When cleavage on the (0001) plane of BeO in P63mc (wurtzite structure, cut between atomic planes 1.65 Å apart, with Be outermost on one side and O on the other) is calculated with r2SCAN+rVV10 on r2SCAN geometries (remark: not checked against measurements), the critical stress σ$_{c}$ for rigid cleavage, estimated at the r²SCAN peak-stress opening is 58.9 GPa. When cleavage along the (100) plane of cubic cadmium(II) telluride (CdTe) in F-43m, No. 216 (cleaved between atomic layers 1.64 Å apart, one surface Te-terminated and the other Cd-terminated) is calculated with PBEsol on rescaled r2SCAN geometries (remark: not checked against measurements; may be of another magnetic state), the critical stress σ$_{c}$ for rigid cleavage, estimated at the r²SCAN peak-stress opening is 12.1 GPa.